When V4W3Os5 in P4/mmm is calculated with r2SCAN, the crystallographic density Dx is 16.49 g/cm³, the energy of cohesion is 7.07 eV per atom and the density of states at the Fermi energy is 0.71 per eV per atom.